Simulation summary

Formula & Symmetry & System & Method & Remark & Result \\
\hline
a-In–Ga–Zn–O with cation ratio In:Ga:Zn = 1:3:2 & - & O atom (bonded to 1 In, 1 Ga and 2 Zn at 1.93 to 2.32 Å), defect-free, quenched sample 1 & r2SCAN & such values missed their lab check; a learned potential made the glass & C_Q (e²qQ/h) of ¹⁷O -4.35 MHz; electric field gradient asymmetry parameter 0.51 \\
a single Cu adatom on Cu(100) with Pb in a quarter of its top layer & - & - & PBEsol & the same calculation in r2SCAN+rVV10 missed its lab check on metal adatoms; the adatom is metastable, as it's lower once it enters or rearranges the surface; the added element's arrangement is assumed & adatom binding energy relative to the free atom (negative = bound) -3.005 eV \\
gaseous GeHMe3 & - & name: trimethylgermane & ωB97X-D3(BJ) & - & Hirshfeld charge q(Ge) 0.36 e; Hirshfeld (stockholder) charge of the terminal H directly attached to the central Ge -0.08 e; stockholder (Hirshfeld) charge on each methyl ligand -0.09 e \\
Ru(0001) + 1.3 F/nm² (adsorbed on the bare surface) & - & 0.76 nm² cell & r²SCAN+rVV10 & from a provisional projection & mean ICOHP of the intact Ru–Ru back bonds before modification, for surface Ru bonded to 1 F of the added atoms -1.57 eV; mean ICOHP of remaining ruthenium–ruthenium back bonds after the modification at surface Ru attached to 1 added F -1.49 eV \\
wurtzite AlN with 33.3% Sc on the cation sublattice, the Sc atoms occupying only every other basal plane & - & stress-free, Al32Sc16N48 cell, uniform polarization reversal through the layered hexagonal structure & HSE06 on r²SCAN+rVV10 geometries & - & calculated energy gap (at the transition state) 3.5 eV \\
m-HfO2 (-111) slab in vacuum (P21/c, 3 cation layers) & - & in-plane lattice relaxed, with areas as cut, bare & r²SCAN+rVV10 & the same calculation in HSE06 missed its lab check; the k-mesh can miss a band edge & depth of the bulk valence band maximum below the average of the two surface vacuum levels 7.27 eV \\
a free-standing (01-12) film of 8 cation layers cut from α (corundum, R-3c) Al2O3 & - & indexed on a 4.8 × 4.8 × 13.0 Å cell, with 2 H2O taken up on each face per 24 Å² cell & one-shot HSE06 on r²SCAN+rVV10 orbitals and geometries & the same calculation in r2SCAN+rVV10 missed its lab check & surface formation energy (mean of both faces, relative to the crystal and free H2O at 0 K) -0.2 J/m^2; E_ads per H2O on the clean slab (negative if exothermic) -1.496 eV \\
dissociation of gaseous AlS into Al and S atoms & - & - & ωB97M-V//ωB97X-D3(BJ) & not checked against measurements & bond dissociation energy at 0 K 4.16 eV \\
β-silicon nitride & - & P(Si)–V(N) center, charge 0, on the N site with 3 Si at 1.73 to 1.74 Å & r2SCAN & such values missed their lab check & initial-state N 1s core-level shift ΔEB with respect to the perfect crystal for the atom at 3.7 Å from the defect centre -0.27 eV; initial-state N 1s core-level shift ΔEB with respect to the perfect crystal for the atom at 3.8 Å from the defect centre -0.41 eV \\
Si (silicon) & Fd-3m, #227 & cleavage fracture on a (111) plane decorated with S_Si substitutional defects, 1.95 S per nm² or 1 per 4 primitive cells of the plane, neutral cell, cut between atomic planes 2.36 Å apart & r2SCAN & - & largest site magnetic moment with the two halves pulled rigidly apart by 1.4 Å 0.20 μ_B; largest site magnetic moment with the two halves pulled rigidly apart by 2.2 Å 0.26 μ_B; max. atomic magnetic moment (rigid cleavage, fully separated) 0.26 μ_B \\
the reaction SiH2Br2* → SiHBr2* + H* on Mo(321) & - & - & optB88-vdW//rev-vdW-DF2 & the same calculation in rev-vdW-DF2 missed its lab check; the path may rise further; it probably has a faster way to split; only an estimate, as no saddle converged; a reactant or product has no intact minimum & forward barrier Ea,fwd, referenced to the adsorbed reactant 0.29 eV; transition-state energy referenced to the vapor-phase reactant -0.77 eV \\
glassy InGaZnO4 & - & In atom (neighbours O at 2.03, 2.07, 2.09, 2.25 and 2.34 Å; nearest metal Ga at 3.22 Å; 5.47 Å from the defect) at an O vacancy holding one H (charge 0; as H on metal; the missing O was bonded to 1 Ga and 2 Zn; nearest metals Ga at 1.7 Å, Zn at 2.1 Å, In at 2.6 Å, Zn at 3.0 Å and Zn at 3.4 Å) & r2SCAN & a learned potential made the glass; this form is never the stable one in HSE06 & spin-up minus spin-down s-electron count in the atomic PAW sphere 0.005 electrons; p contribution to the atom's net spin in its projector augmented-wave (PAW) sphere 0.002 electrons; nd↑ − nd↓ in the atom's PAW sphere 0.000 electrons \\
gaseous Ge(SH)⁺ & - & singlet, cation of: (sulfanyl)germanium & ωB97X-D3(BJ) & - & Hirshfeld charge q(Ge) 0.80 e; sum of Hirshfeld atomic charges over the SH fragment 0.20 e \\
clean Ir(111) & - & F atom (bonded to C; one of 3 alike) of intact adsorbed CF3, coverage 0.98 per nm² & r²SCAN ΔSCF on r²SCAN+rVV10 geometries & its lab check passed, but had no case like this & F 1s binding energy (referenced to the Fermi level, calibrated to one measured line) 685.55 eV \\
free-standing brookite TiO2(100) slab with 6 cation layers & - & indexed on a 9.2 × 5.4 × 5.1 Å cell, with 1 × (O replaced by 2 F) on each face per 28 Å² cell & one-shot HSE06 on r²SCAN+rVV10 orbitals and geometries & not checked against measurements & surface formation energy (mean of both faces, relative to the crystal and free HF and H2O at 0 K) 0.1 J/m^2; reaction energy relative to the bare film per O replaced by 2 F, consuming HF and releasing H2O (negative if favorable) -1.565 eV; ΔIP vs. bare film (bulk VBM reference, mean of both surfaces) 0.70 eV \\
Σ59 (7-13)[11-2] symmetric tilt grain boundary in rock-salt TaC & - & - & RPBE & not checked against measurements & GB energy 2.148 J/m^2 \\
interstitial B at the metastable form of the coincidence interface of IrAl(110) with O-terminated α-quartz SiO2(0001) & - & one solute atom per 1.27 nm², matched at 10:6 surface cells, rotated by 0°, SiO2 strained by 1.4% and -0.6% & RPBE & not checked against measurements; an idealized interface, with no sites tried inside the SiO2; the partner has distorted; the clean interface may be only metastable & segregation energy at the most stable site, relative to an interstitial site in bulk IrAl (negative = favourable) -5.06 eV \\
bare TiN(100) versus methylated amorphous SiO2 (a model of SiOCH), with 2.8 Si-CH3 and 1.4 OH per nm² & - & initial uptake of bis(ethylcyclopentadienyl)ruthenium after the inhibitor trimethoxy(phenyl)silane (100 Pa; a layer with a one-molecule gap in each cell wherever it stays), precursor at 10 Pa & transition-state theory on r²SCAN+rVV10 (no better than guessing on published processes) & this method missed its lab check on sticking probabilities; first steps on ideal surfaces, not a film's selectivity; one patch of a glass that a learned potential made; the limits are for a further step that takes 1 s or no time; the slab may have a lower form; this approach missed its lab check on selectivity; uptake on SiOCH may be too high; uptake on TiN(100) is rough & lower bound of log10 of the TiN(100)-to-SiOCH uptake-rate ratio at 150 °C 17.0; lower bound of log10 of the TiN(100)-to-SiOCH uptake-rate ratio at 350 °C 8.9; upper-bound log10 uptake-rate ratio TiN(100)/SiOCH at 150 °C 20.9; upper-bound log10 uptake-rate ratio TiN(100)/SiOCH at 350 °C 12.5 \\
α-cristobalite SiO2(101) with 4.9 single silanols per nm² & - & band of the wag of SiH2 bonded to I and O (mixed with the bend of OH bonded to Si; one mode per cell) at the reacting site after the step O-H* + SiH2I2 → O-SiH2I* + HI, 1.6 nm² cell & PBEsol & not checked against measurements; the product may have lower forms & IR intensity per cell from the dynamic dipole normal to the surface 61 km/mol \\
LaRhGe3 & I4mm, #107 & r2SCAN structure & LAK + Boltzmann transport with a constant mean free path & not checked against measurements & relative resistivity change in a transverse magnetic field (orbital effect, averaged over three axes, B times mean free path of 100 T nm) 1.1 %; relative resistivity change in a transverse magnetic field (orbital effect, averaged over three axes, B times mean free path of 1000 T nm) 33 %; longitudinal orbital MR ratio [ρ(B) − ρ(0)]/ρ(0) at Bℓ = 100 T nm, three-axis mean 0.56 %; longitudinal orbital MR ratio [ρ(B) − ρ(0)]/ρ(0) at Bℓ = 1000 T nm, three-axis mean 12 % \\
SiH2CH2CHCH2* → SiHCH2CHCH2* + H* on Ni/Si-terminated NiSi(111) & - & - & r²SCAN+rVV10//rev-vdW-DF2 & not checked against measurements; the surface itself rearranges & reaction energy at infinite separation of the adsorbed species -0.76 eV \\
a single Ru adatom on Ta(110) with Ag in a quarter of its top layer & - & - & RPBE & not checked against measurements; the added element's arrangement is assumed & adatom migration barrier for hopping in the most favourable direction 1.516 eV; adatom–surface atom exchange barrier, Eex 1.368 eV \\
interstitial O in a stack of orthorhombic Hf0.5Zr0.5O2 between TiN(111) electrodes & - & 1.2 Å from the electrode's outer plane at interface 2, 6.3×10¹³ per cm² & r2SCAN & one site in one model; not checked against measurements & defect formation energy for electrons exchanged with the electrode Fermi level, with respect to O2 molecules -5.83 eV \\
the gas-phase ion-pair formation e⁻ + PdF4 → PdF3⁺ + F⁻ + e⁻ & - & - & CCSD(T)//ωB97X-D3(BJ) & not checked against measurements; a ground state's spin is unsure & thermochemical threshold at 0 K 10.45 eV \\